Relaxed structures from a DFT study of Cu on Si's site at the Si core of the basal 90° Shockley partial in SiC (P63mc)

They can include metastable forms and reference structures, such as a clean host or a free molecule. Learned potentials proposed many of the starting structures, and made any amorphous part.

The defect in the dipole's cell (C448CuSi447, charge -1), relaxed in r2SCAN:
896
Lattice="19.5304 -20.1947 -1.4829 17.7455 20.1947 1.5496 0 0 12.3107" pbc="T T T"
C 7.012 -2.976 -0.085
Si 5.334 -2.251 -0.102
C 19.097 -17.97 -0.024
Si 20.895 -17.345 -0.029
C 20.979 -15.451 -0.007
C 15.688 -15.425 -0.003
Si 17.459 -14.801 -0.001
Si 22.772 -14.826 -0.003
C 17.499 -12.908 0.016
C 22.813 -12.921 0.021
Si 15.736 -12.275 0.02
Si 21.041 -12.284 0.02
Si 26.389 -12.316 0.043
C 10.43 -10.412 0.028
C 15.738 -10.396 0.035
C 21.054 -10.389 0.036
C 26.401 -10.399 0.048
Si 13.965 -9.778 0.036
Si 19.275 -9.757 0.039
Si 24.622 -9.745 0.044
C 8.651 -7.946 0.006
Si 10.424 -7.354 0.038
C 31.824 -5.328 0.036
Si 6.937 -4.849 -0.033
Si 28.191 -4.584 0.038
C 33.748 -2.818 0.006
C 28.192 -2.614 0.013
Si 31.983 -2.159 -0.001
C 13.945 -7.899 0.051
C 19.257 -7.862 0.055
C 24.622 -7.829 0.055
C 29.981 -7.839 0.055
Si 15.702 -7.257 0.058
Si 21.031 -7.224 0.058
Si 26.404 -7.172 0.055
C 10.417 -5.505 0.061
C 15.651 -5.374 0.08
C 20.982 -5.336 0.072
C 26.393 -5.247 0.064
Si 12.145 -4.818 0.082
Si 17.401 -4.724 0.08
Si 22.755 -4.678 0.074
C 12.088 -2.933 0.128
C 17.284 -2.834 0.1
C 22.651 -2.797 0.084
Si 15.49 -2.218 0.115
Si 20.82 -2.174 0.089
Si 26.239 -2.065 0.107
C 15.256 -0.333 0.141
C 20.584 -0.294 0.105
Si 18.784 0.324 0.108
Si 24.037 0.379 0.123
Si 10.324 -2.406 0.154
Si 13.432 0.278 0.191
C 25.847 -0.219 0.252
C 9.898 -0.573 0.449
C 8.31 -0.557 1.1
C 4.437 -2.872 1.449
Si 7.893 -2.389 1.441
C 2.926 -0.316 1.418
C 29.643 -0.198 1.369
Si 4.755 0.294 1.368
C 4.934 2.184 1.431
Si 6.775 2.767 1.438
Si 18.237 -17.333 1.519
C 23.653 -15.472 1.532
C 18.324 -15.442 1.535
Si 14.828 -14.778 1.538
Si 20.106 -14.812 1.536
Si 7.77 -7.346 1.539
C 7.783 -5.49 1.521
C 31.009 -2.766 1.544
Si 2.712 -2.212 1.454
Si 34.673 -2.188 1.539
Si 29.218 -2.055 1.519
C 34.878 -0.293 1.512
Si 36.678 0.333 1.514
Si 31.42 0.382 1.465
C 31.589 2.273 1.525
Si 33.357 2.881 1.53
Si 28.163 3.028 1.546
C 6.817 4.675 1.493
C 12.21 9.772 1.55
Si 10.433 10.43 1.544
C 15.802 12.309 1.531
C 21.101 12.29 1.534
Si 17.586 12.933 1.529
Si 22.873 12.892 1.536
Si 12.248 12.965 1.532
C 17.646 14.826 1.509
C 22.91 14.769 1.512
Si 14.106 15.479 1.51
Si 19.436 15.454 1.503
C 19.554 17.352 1.473
Si 17.81 17.996 1.477
C 14.856 -12.895 1.555
C 20.15 -12.913 1.555
C 25.487 -12.947 1.575
Si 13.09 -12.272 1.558
Si 18.382 -12.282 1.558
Si 23.711 -12.294 1.565
C 13.089 -10.405 1.572
C 18.39 -10.394 1.575
C 23.727 -10.39 1.579
Si 11.314 -9.806 1.569
Si 16.616 -9.764 1.577
Si 21.944 -9.752 1.579
Si 27.293 -9.748 1.589
C 11.306 -7.943 1.578
C 16.593 -7.875 1.594
C 21.934 -7.85 1.594
C 27.3 -7.819 1.593
Si 13.058 -7.297 1.592
Si 18.359 -7.24 1.597
Si 23.713 -7.206 1.597
Si 29.085 -7.176 1.588
C 13.024 -5.423 1.617
C 18.304 -5.353 1.615
C 23.676 -5.311 1.61
C 29.102 -5.244 1.579
Si 9.546 -4.915 1.601
Si 14.76 -4.751 1.623
Si 20.066 -4.708 1.614
Si 30.931 -4.667 1.569
Si 25.453 -4.639 1.614
C 19.946 -2.818 1.627
C 25.363 -2.741 1.642
Si 18.137 -2.198 1.637
Si 23.493 -2.145 1.63
C 17.918 -0.314 1.648
Si 21.425 0.341 1.646
C 10.51 2.084 1.645
C 15.938 2.202 1.641
C 21.245 2.236 1.631
C 26.428 2.398 1.635
Si 12.306 2.768 1.642
Si 17.703 2.838 1.626
Si 22.982 2.884 1.626
C 12.237 4.671 1.6
C 17.612 4.729 1.604
C 22.915 4.774 1.606
C 28.176 4.877 1.555
Si 8.626 5.285 1.559
Si 14.022 5.329 1.598
Si 19.378 5.368 1.599
Si 24.656 5.441 1.595
Si 29.945 5.453 1.552
C 8.636 7.216 1.553
C 13.993 7.237 1.575
C 19.337 7.264 1.58
C 24.64 7.313 1.58
C 29.954 7.323 1.567
Si 12.206 7.86 1.567
Si 17.559 7.881 1.575
Si 22.866 7.905 1.579
Si 28.178 7.924 1.569
C 17.551 9.773 1.556
C 22.857 9.778 1.563
Si 15.778 10.406 1.55
Si 21.089 10.403 1.555
Si 26.399 10.386 1.568
C 9.56 -3.085 1.665
C 14.657 -2.859 1.653
Si 12.874 -2.26 1.676
C 23.23 -0.269 1.676
Si 16.11 0.309 1.669
C 12.579 -0.377 1.757
Si 10.708 0.185 1.888
Si 26.621 0.549 1.85
Si 7.492 0.208 2.747
Si 28.82 0.546 2.847
C 5.618 -0.358 2.877
Si 6.937 -4.849 3.045
C 7.013 -2.976 2.993
Si 5.334 -2.251 2.975
C 32.234 -0.267 3.02
Si 2.066 0.322 2.967
Si 34.028 0.347 3.048
C 7.683 2.105 2.967
C 2.234 2.214 2.988
Si 4.05 2.827 2.979
Si 5.927 5.332 3.033
C 20.291 14.812 3.047
Si 22.072 15.426 3.042
Si 16.781 15.465 3.045
C 16.899 17.363 3.023
C 19.092 -17.971 3.056
Si 20.892 -17.346 3.05
C 20.978 -15.452 3.071
C 15.682 -15.428 3.074
Si 17.455 -14.803 3.077
Si 22.772 -14.827 3.075
C 17.497 -12.91 3.094
C 22.813 -12.922 3.099
Si 15.734 -12.278 3.097
Si 21.04 -12.286 3.099
Si 26.389 -12.316 3.121
C 10.43 -10.415 3.105
C 15.737 -10.398 3.113
C 21.053 -10.392 3.115
C 26.401 -10.399 3.125
Si 13.964 -9.78 3.114
Si 19.274 -9.759 3.117
Si 24.621 -9.748 3.122
C 8.651 -7.947 3.083
C 13.945 -7.901 3.129
C 19.255 -7.864 3.134
C 24.621 -7.834 3.133
C 29.977 -7.832 3.127
Si 10.424 -7.354 3.116
Si 15.702 -7.258 3.136
Si 21.028 -7.228 3.136
Si 26.403 -7.177 3.135
C 10.417 -5.505 3.138
C 26.39 -5.258 3.145
C 31.819 -5.324 3.109
Si 28.184 -4.579 3.112
C 33.739 -2.815 3.081
C 28.175 -2.606 3.085
Si 31.969 -2.155 3.072
C 34.2 2.238 3.067
C 29 2.395 3.066
Si 9.545 2.691 3.137
Si 30.758 2.941 3.066
C 9.527 4.624 3.116
C 14.935 4.709 3.143
C 20.271 4.744 3.142
C 25.539 4.841 3.135
C 30.808 4.815 3.086
Si 11.321 5.294 3.13
Si 16.711 5.353 3.138
Si 22.026 5.389 3.138
Si 27.293 5.47 3.102
C 11.311 7.217 3.108
C 16.671 7.253 3.117
C 21.993 7.278 3.12
C 27.293 7.332 3.108
Si 9.531 7.862 3.092
Si 14.886 7.87 3.112
Si 20.218 7.888 3.116
Si 25.517 7.919 3.115
C 9.538 9.783 3.081
C 14.884 9.77 3.092
C 20.208 9.774 3.097
C 25.513 9.781 3.107
Si 13.108 10.411 3.086
Si 18.439 10.406 3.091
Si 23.739 10.393 3.099
C 13.132 12.322 3.072
C 18.459 12.303 3.071
C 23.742 12.267 3.08
Si 14.923 12.941 3.068
Si 20.236 12.922 3.069
C 14.982 14.837 3.052
C 15.651 -5.374 3.158
C 20.975 -5.339 3.151
Si 12.145 -4.818 3.16
Si 17.402 -4.725 3.159
Si 22.746 -4.691 3.151
C 12.088 -2.933 3.206
C 17.286 -2.833 3.178
C 22.626 -2.802 3.166
Si 10.325 -2.406 3.232
Si 15.49 -2.217 3.193
Si 20.799 -2.183 3.17
Si 26.223 -2.069 3.19
C 15.257 -0.333 3.219
C 20.563 -0.301 3.178
Si 18.767 0.324 3.183
Si 24.032 0.375 3.221
C 13.246 2.17 3.193
C 18.601 2.218 3.169
C 23.857 2.271 3.173
Si 15.022 2.817 3.176
Si 20.353 2.855 3.162
Si 25.557 2.977 3.166
C 25.832 -0.213 3.346
Si 13.432 0.278 3.269
C 9.899 -0.573 3.527
C 8.31 -0.557 4.177
C 29.598 -0.2 4.435
Si 4.756 0.294 4.445
C 4.437 -2.872 4.527
Si 7.893 -2.39 4.519
Si 2.713 -2.212 4.532
C 2.928 -0.316 4.495
Si 31.384 0.381 4.538
C 4.934 2.184 4.509
Si 6.775 2.767 4.515
C 17.998 19.893 4.536
Si 18.228 -17.336 4.597
C 23.653 -15.472 4.61
C 18.319 -15.444 4.613
Si 14.82 -14.784 4.616
Si 20.103 -14.813 4.614
C 14.853 -12.9 4.632
C 20.148 -12.914 4.634
Si 13.087 -12.278 4.636
Si 18.379 -12.284 4.636
Si 23.711 -12.295 4.643
C 13.088 -10.409 4.649
Si 11.315 -9.805 4.646
Si 7.77 -7.347 4.616
C 7.783 -5.491 4.598
Si 30.926 -4.666 4.644
C 30.999 -2.767 4.618
Si 34.665 -2.187 4.615
Si 29.204 -2.059 4.593
C 34.859 -0.292 4.597
Si 36.669 0.333 4.595
C 31.573 2.269 4.6
Si 33.346 2.878 4.607
Si 28.15 3.018 4.62
C 6.818 4.675 4.571
C 28.172 4.868 4.631
Si 8.626 5.285 4.636
Si 29.94 5.447 4.628
C 8.635 7.215 4.63
C 29.952 7.318 4.644
Si 12.205 7.861 4.645
Si 28.177 7.919 4.649
C 12.208 9.773 4.627
C 17.552 9.773 4.633
C 22.858 9.776 4.639
Si 10.432 10.433 4.619
Si 15.778 10.406 4.628
Si 21.09 10.402 4.633
Si 26.399 10.384 4.645
C 15.803 12.309 4.61
C 21.101 12.289 4.612
Si 17.586 12.933 4.607
Si 22.874 12.891 4.613
Si 12.246 12.969 4.607
C 17.647 14.826 4.587
C 22.91 14.768 4.59
Si 14.102 15.482 4.586
Si 19.436 15.454 4.581
C 19.554 17.352 4.552
Si 17.81 17.996 4.556
C 25.487 -12.947 4.652
C 18.389 -10.396 4.653
C 23.727 -10.391 4.657
Si 16.615 -9.766 4.656
Si 21.944 -9.753 4.657
Si 27.293 -9.749 4.668
C 11.306 -7.943 4.655
C 16.593 -7.876 4.672
C 21.933 -7.852 4.672
C 27.3 -7.822 4.672
Si 13.059 -7.297 4.67
Si 18.358 -7.241 4.676
Si 23.712 -7.209 4.673
Si 29.083 -7.177 4.664
C 13.025 -5.423 4.694
C 18.303 -5.354 4.694
C 23.673 -5.317 4.686
C 29.098 -5.244 4.652
Si 9.546 -4.915 4.678
Si 14.76 -4.751 4.701
Si 20.065 -4.71 4.696
Si 25.45 -4.645 4.693
C 9.56 -3.085 4.742
C 14.658 -2.858 4.731
C 19.944 -2.819 4.714
C 25.351 -2.748 4.721
Si 18.137 -2.198 4.719
Si 23.478 -2.156 4.712
C 17.919 -0.314 4.729
C 23.175 -0.282 4.706
Si 16.11 0.309 4.748
Si 21.395 0.34 4.718
C 10.51 2.084 4.723
C 15.938 2.202 4.719
C 21.237 2.235 4.703
C 26.411 2.404 4.709
Si 12.306 2.768 4.72
Si 17.704 2.837 4.708
Si 22.973 2.885 4.705
C 12.237 4.67 4.678
C 17.613 4.728 4.681
C 22.912 4.773 4.679
Si 14.022 5.329 4.676
Si 19.379 5.367 4.678
Si 24.655 5.44 4.671
C 13.992 7.238 4.653
C 19.338 7.263 4.657
C 24.64 7.311 4.656
Si 17.559 7.88 4.653
Si 22.866 7.903 4.654
Si 12.874 -2.26 4.754
C 12.58 -0.377 4.836
Si 26.583 0.559 4.942
Si 10.709 0.185 4.966
Si 7.492 0.207 5.825
Si 28.757 0.535 5.922
C 5.619 -0.358 5.955
Si 2.067 0.322 6.043
C 7.683 2.105 6.045
C 19.092 -17.972 6.13
Si 20.892 -17.346 6.126
C 20.978 -15.452 6.148
Si 6.937 -4.85 6.122
C 7.013 -2.976 6.071
Si 5.334 -2.252 6.053
Si 31.958 -2.158 6.147
C 32.176 -0.265 6.111
Si 33.998 0.346 6.132
C 2.234 2.213 6.065
C 34.184 2.235 6.147
C 28.985 2.377 6.14
Si 4.051 2.826 6.057
Si 30.741 2.932 6.142
Si 5.928 5.332 6.111
C 13.131 12.324 6.147
C 18.459 12.303 6.149
Si 14.923 12.943 6.145
Si 20.236 12.922 6.147
C 14.979 14.839 6.127
C 20.291 14.811 6.124
Si 22.072 15.425 6.12
Si 16.78 15.466 6.122
C 16.894 17.365 6.1
C 15.673 -15.434 6.153
Si 17.45 -14.807 6.155
Si 22.772 -14.827 6.152
C 17.494 -12.912 6.172
C 22.813 -12.922 6.177
Si 15.73 -12.282 6.175
Si 21.04 -12.286 6.176
Si 26.389 -12.316 6.198
C 10.431 -10.412 6.181
C 15.736 -10.401 6.191
C 21.054 -10.391 6.193
C 26.4 -10.4 6.203
Si 13.964 -9.781 6.191
Si 19.274 -9.759 6.195
Si 24.621 -9.747 6.2
C 8.651 -7.947 6.161
C 13.945 -7.901 6.207
C 19.255 -7.865 6.211
C 24.621 -7.832 6.211
C 29.98 -7.839 6.2
Si 10.424 -7.355 6.193
Si 15.702 -7.258 6.214
Si 21.028 -7.228 6.214
Si 26.403 -7.177 6.215
C 10.416 -5.505 6.216
C 15.651 -5.374 6.235
C 20.977 -5.342 6.231
C 26.389 -5.257 6.226
C 31.819 -5.324 6.183
Si 12.145 -4.818 6.237
Si 17.401 -4.724 6.237
Si 22.749 -4.692 6.23
Si 28.181 -4.586 6.188
C 33.732 -2.811 6.157
C 28.169 -2.616 6.161
C 18.604 2.218 6.249
C 23.84 2.264 6.243
Si 9.545 2.691 6.214
Si 20.361 2.851 6.249
Si 25.536 2.987 6.237
C 9.527 4.624 6.194
C 14.936 4.709 6.221
C 20.273 4.743 6.22
C 25.533 4.845 6.213
C 30.8 4.807 6.163
Si 11.321 5.294 6.207
Si 16.712 5.353 6.217
Si 22.026 5.398 6.215
Si 27.294 5.455 6.185
C 11.311 7.217 6.185
C 16.672 7.253 6.195
C 21.992 7.284 6.193
C 27.295 7.322 6.188
Si 9.531 7.861 6.169
Si 14.887 7.87 6.189
Si 20.218 7.89 6.192
Si 25.519 7.915 6.193
C 9.538 9.782 6.157
C 14.884 9.771 6.17
C 20.207 9.775 6.175
C 25.514 9.778 6.184
Si 13.108 10.412 6.163
Si 18.439 10.406 6.169
Si 23.74 10.391 6.176
C 23.742 12.265 6.157
C 12.088 -2.933 6.283
C 17.285 -2.833 6.258
C 22.639 -2.818 6.251
Si 10.325 -2.406 6.309
Si 15.49 -2.217 6.272
Si 20.813 -2.181 6.257
Si 26.208 -2.066 6.265
C 15.258 -0.333 6.299
C 20.567 -0.298 6.264
Si 13.433 0.278 6.347
Si 18.772 0.324 6.268
Si 23.948 0.354 6.256
C 13.246 2.17 6.272
Si 15.023 2.817 6.255
C 25.734 -0.226 6.377
C 9.899 -0.573 6.605
C 8.31 -0.557 7.255
Si 4.757 0.294 7.523
C 4.437 -2.872 7.604
Si 7.893 -2.39 7.596
Si 2.713 -2.212 7.609
C 2.928 -0.317 7.572
C 29.438 -0.199 7.568
Si 31.317 0.383 7.638
C 4.934 2.184 7.586
Si 6.776 2.767 7.593
C 6.818 4.675 7.648
C 19.554 17.352 7.628
Si 17.809 17.996 7.632
C 18 19.892 7.611
Si 18.231 -17.336 7.671
C 23.653 -15.472 7.687
C 18.32 -15.444 7.689
Si 14.813 -14.794 7.695
Si 20.103 -14.813 7.69
C 14.848 -12.906 7.711
C 20.148 -12.914 7.711
C 25.487 -12.947 7.73
Si 13.086 -12.277 7.712
Si 18.38 -12.284 7.713
Si 23.712 -12.294 7.721
C 13.088 -10.409 7.725
C 18.39 -10.395 7.73
C 23.728 -10.39 7.735
Si 11.314 -9.805 7.723
Si 16.615 -9.765 7.732
Si 21.946 -9.75 7.735
Si 27.293 -9.751 7.745
C 11.306 -7.943 7.732
C 16.593 -7.875 7.749
C 27.302 -7.826 7.749
Si 7.77 -7.347 7.694
Si 13.058 -7.297 7.747
Si 29.088 -7.189 7.735
C 7.783 -5.491 7.676
C 29.109 -5.27 7.719
Si 30.928 -4.672 7.718
C 31.001 -2.765 7.691
Si 34.665 -2.188 7.69
Si 29.2 -2.093 7.675
C 23.166 -0.344 7.727
C 34.864 -0.294 7.663
Si 36.671 0.332 7.667
C 31.546 2.264 7.682
Si 33.331 2.872 7.687
Si 28.132 2.962 7.705
C 22.91 4.795 7.748
C 28.166 4.832 7.715
Si 8.626 5.285 7.714
Si 29.93 5.43 7.708
C 8.636 7.216 7.708
C 13.993 7.237 7.731
C 19.34 7.263 7.735
C 24.642 7.316 7.735
C 29.95 7.307 7.722
Si 12.206 7.86 7.722
Si 17.56 7.88 7.731
Si 22.867 7.902 7.733
Si 28.18 7.923 7.724
C 12.209 9.772 7.704
C 17.551 9.773 7.711
C 22.857 9.776 7.717
Si 10.433 10.43 7.694
Si 15.778 10.406 7.705
Si 21.09 10.402 7.711
Si 26.399 10.384 7.722
C 15.802 12.309 7.686
C 21.101 12.289 7.69
Si 17.586 12.933 7.684
Si 22.874 12.891 7.691
Si 12.246 12.968 7.682
C 17.646 14.826 7.664
C 22.911 14.768 7.667
Si 14.1 15.483 7.662
Si 19.436 15.454 7.658
C 21.937 -7.847 7.75
Si 18.359 -7.239 7.753
Si 23.718 -7.199 7.754
C 13.024 -5.423 7.772
C 18.304 -5.353 7.772
C 23.686 -5.299 7.769
Si 9.546 -4.915 7.756
Si 14.759 -4.751 7.779
Si 20.067 -4.707 7.774
Si 25.472 -4.625 7.783
C 9.56 -3.085 7.82
C 14.657 -2.858 7.809
C 19.946 -2.817 7.792
C 25.412 -2.709 7.835
Si 12.874 -2.26 7.832
Si 18.139 -2.197 7.797
Si 23.505 -2.135 7.807
C 17.924 -0.313 7.812
Si 16.114 0.309 7.828
Si 21.434 0.333 7.818
C 10.51 2.084 7.801
C 15.94 2.203 7.798
C 21.253 2.234 7.788
C 26.388 2.39 7.78
Si 12.306 2.768 7.798
Si 17.707 2.837 7.787
Si 22.99 2.903 7.798
C 12.237 4.67 7.755
C 17.615 4.729 7.76
Si 14.023 5.329 7.754
Si 19.382 5.367 7.757
Si 24.658 5.445 7.757
C 12.58 -0.377 7.913
Si 10.709 0.185 8.044
Si 25.95 0.618 8.02
Si 7.492 0.207 8.902
C 5.618 -0.358 9.033
C 7.013 -2.976 9.148
Si 5.334 -2.252 9.131
Si 2.067 0.322 9.119
C 7.683 2.105 9.122
C 2.235 2.213 9.142
Si 4.051 2.826 9.134
C 19.095 -17.971 9.206
Si 20.894 -17.346 9.203
C 20.979 -15.452 9.225
C 15.681 -15.429 9.229
Si 17.455 -14.804 9.23
Si 22.772 -14.827 9.23
C 17.496 -12.91 9.249
C 8.651 -7.946 9.239
Si 6.937 -4.849 9.2
C 33.736 -2.814 9.235
Si 31.965 -2.16 9.225
C 32.205 -0.27 9.163
Si 34.012 0.344 9.194
Si 28.718 0.429 9.171
C 34.189 2.234 9.218
C 28.937 2.309 9.244
Si 30.714 2.903 9.231
C 30.786 4.787 9.245
Si 5.928 5.332 9.188
Si 9.531 7.861 9.247
C 9.539 9.782 9.235
C 14.884 9.77 9.247
Si 13.107 10.411 9.24
Si 18.439 10.406 9.246
C 13.13 12.323 9.224
C 18.459 12.303 9.226
C 23.742 12.265 9.235
Si 14.922 12.943 9.222
Si 20.236 12.922 9.224
C 14.978 14.84 9.203
C 20.291 14.811 9.202
Si 22.072 15.425 9.197
Si 16.779 15.466 9.199
C 16.893 17.364 9.176
C 22.813 -12.922 9.254
Si 15.733 -12.279 9.25
Si 21.041 -12.284 9.253
Si 26.389 -12.316 9.276
C 10.431 -10.41 9.261
C 15.737 -10.399 9.266
C 21.055 -10.389 9.27
C 26.401 -10.4 9.281
Si 13.964 -9.78 9.268
Si 19.275 -9.757 9.272
Si 24.622 -9.746 9.277
C 13.945 -7.9 9.284
C 19.258 -7.862 9.289
C 24.624 -7.831 9.289
C 29.979 -7.838 9.282
Si 10.424 -7.354 9.271
Si 15.702 -7.257 9.291
Si 21.032 -7.223 9.291
Si 26.407 -7.18 9.292
C 10.416 -5.505 9.294
C 15.651 -5.374 9.313
C 20.982 -5.335 9.308
C 26.41 -5.265 9.302
C 31.82 -5.326 9.261
Si 12.144 -4.818 9.315
Si 17.402 -4.724 9.315
Si 22.753 -4.675 9.313
Si 28.226 -4.634 9.272
C 17.285 -2.833 9.335
C 22.637 -2.795 9.332
C 28.28 -2.729 9.251
Si 15.491 -2.217 9.349
Si 20.816 -2.174 9.331
Si 26.459 -2.084 9.337
Si 18.786 0.325 9.348
Cu 24.041 0.472 9.286
C 13.247 2.17 9.349
C 18.609 2.219 9.327
C 23.863 2.443 9.339
Si 9.545 2.691 9.292
Si 15.023 2.817 9.332
Si 20.369 2.851 9.324
Si 25.549 3.018 9.342
C 9.527 4.624 9.271
C 14.936 4.71 9.298
C 20.276 4.744 9.299
C 25.563 4.879 9.298
Si 11.321 5.294 9.285
Si 16.712 5.353 9.294
Si 22.031 5.394 9.297
Si 27.305 5.477 9.258
C 11.311 7.217 9.263
C 16.672 7.253 9.272
C 21.994 7.283 9.276
C 27.304 7.339 9.262
Si 14.887 7.87 9.267
Si 20.22 7.889 9.271
Si 25.522 7.918 9.271
C 20.207 9.775 9.252
C 25.514 9.781 9.263
Si 23.74 10.391 9.254
C 12.087 -2.933 9.361
Si 10.324 -2.406 9.387
C 15.258 -0.333 9.376
C 20.582 -0.297 9.352
C 26.859 -0.202 9.418
Si 13.433 0.278 9.425
C 9.898 -0.573 9.682
C 8.31 -0.557 10.333
C 2.927 -0.316 10.649
C 29.644 -0.232 10.644
Si 4.756 0.294 10.6
Si 18.237 -17.333 10.749
C 4.437 -2.872 10.682
Si 7.893 -2.39 10.674
Si 2.712 -2.212 10.687
C 34.87 -0.294 10.736
Si 36.674 0.332 10.742
Si 31.409 0.372 10.712
C 4.934 2.184 10.664
Si 6.775 2.767 10.671
C 6.818 4.675 10.726
C 17.646 14.826 10.741
C 22.91 14.768 10.745
Si 14.102 15.481 10.74
Si 19.436 15.454 10.736
C 19.554 17.352 10.705
Si 17.809 17.996 10.709
C 18 19.892 10.685
C 23.653 -15.472 10.764
C 18.323 -15.442 10.766
Si 14.832 -14.774 10.773
Si 20.105 -14.812 10.768
C 14.858 -12.892 10.789
C 20.15 -12.913 10.788
C 25.487 -12.947 10.808
Si 13.092 -12.272 10.791
Si 18.381 -12.282 10.79
Si 23.712 -12.294 10.798
C 13.09 -10.405 10.804
C 18.39 -10.394 10.807
C 23.728 -10.389 10.812
Si 11.315 -9.804 10.802
Si 16.615 -9.764 10.809
Si 27.293 -9.75 10.824
Si 21.947 -9.749 10.812
C 11.306 -7.942 10.811
C 16.593 -7.875 10.826
C 21.939 -7.844 10.827
C 27.303 -7.825 10.829
Si 7.77 -7.346 10.772
Si 13.059 -7.297 10.825
Si 18.359 -7.239 10.83
Si 23.72 -7.196 10.829
Si 29.09 -7.189 10.827
C 7.783 -5.49 10.754
C 13.024 -5.423 10.849
C 18.304 -5.353 10.849
C 23.69 -5.295 10.842
C 29.116 -5.271 10.823
Si 9.546 -4.915 10.834
Si 20.067 -4.706 10.85
Si 30.94 -4.68 10.806
Si 25.472 -4.612 10.833
C 31.03 -2.783 10.786
C 25.419 -2.686 10.836
Si 34.669 -2.188 10.769
Si 23.518 -2.092 10.842
Si 29.25 -2.096 10.772
C 31.572 2.264 10.757
Si 33.346 2.876 10.76
Si 28.154 3.024 10.797
C 12.237 4.67 10.833
C 17.615 4.729 10.837
C 28.178 4.874 10.791
Si 8.626 5.285 10.792
Si 14.022 5.329 10.831
Si 19.382 5.368 10.833
Si 24.658 5.448 10.831
Si 29.943 5.448 10.79
C 8.636 7.216 10.785
C 13.993 7.237 10.808
C 19.339 7.264 10.813
C 24.642 7.32 10.815
C 29.955 7.32 10.801
Si 12.206 7.86 10.8
Si 17.56 7.881 10.808
Si 22.867 7.903 10.813
Si 28.182 7.926 10.803
C 12.209 9.772 10.782
C 17.551 9.774 10.789
C 22.857 9.777 10.796
Si 10.433 10.43 10.774
Si 15.778 10.406 10.783
Si 21.089 10.403 10.788
Si 26.399 10.385 10.801
C 15.802 12.309 10.764
C 21.101 12.29 10.767
Si 17.586 12.933 10.761
Si 22.874 12.891 10.768
Si 12.246 12.966 10.76
Si 14.759 -4.751 10.856
C 9.56 -3.085 10.897
C 14.656 -2.859 10.886
C 19.947 -2.816 10.866
Si 12.873 -2.26 10.909
Si 18.14 -2.197 10.873
C 17.924 -0.314 10.886
C 23.229 -0.278 10.938
Si 16.114 0.309 10.904
Si 21.476 0.342 10.877
C 10.51 2.084 10.878
C 15.94 2.203 10.874
C 21.255 2.239 10.866
C 26.425 2.407 10.883
Si 12.306 2.768 10.875
Si 17.707 2.837 10.862
Si 22.992 2.904 10.86
C 22.909 4.8 10.853
C 12.579 -0.377 10.99
Si 10.708 0.185 11.121
Si 26.715 0.589 11.148
Si 7.492 0.208 11.98
C 5.617 -0.358 12.111
Si 28.861 0.567 12.135
Si 2.067 0.322 12.198
C 7.683 2.105 12.2
C 2.235 2.213 12.22
Si 4.051 2.827 12.211
C 32.249 -0.271 12.251
Si 34.036 0.345 12.278
C 34.199 2.237 12.296
C 29.028 2.419 12.312
Si 30.772 2.953 12.306
C 9.527 4.624 12.349
C 30.817 4.824 12.322
Si 5.928 5.332 12.266
Si 27.295 5.472 12.335
C 11.311 7.217 12.341
C 16.671 7.253 12.35
C 27.295 7.334 12.339
Si 9.531 7.862 12.325
Si 14.886 7.871 12.344
Si 25.518 7.921 12.349
C 9.539 9.783 12.314
C 14.884 9.771 12.325
C 20.206 9.776 12.33
C 25.513 9.783 12.341
Si 13.107 10.412 12.319
Si 18.438 10.407 12.324
Si 23.739 10.393 12.332
C 13.13 12.323 12.303
C 18.458 12.303 12.304
C 23.742 12.267 12.313
Si 14.922 12.942 12.3
Si 20.235 12.922 12.302
C 14.979 14.838 12.282
C 20.29 14.812 12.279
Si 22.072 15.425 12.275
Si 16.78 15.465 12.277
C 16.896 17.363 12.254
C 13.246 2.17 12.426
C 18.607 2.219 12.404
C 23.861 2.277 12.412
Si 9.545 2.691 12.37
Si 15.022 2.817 12.408
Si 20.363 2.853 12.393
Si 25.555 2.982 12.408
C 14.935 4.71 12.376
C 20.272 4.746 12.378
C 25.541 4.846 12.372
Si 11.321 5.294 12.362
Si 16.711 5.353 12.371
Si 22.025 5.401 12.376
C 21.991 7.287 12.358
Si 20.218 7.891 12.35
C 18 19.892 13.764
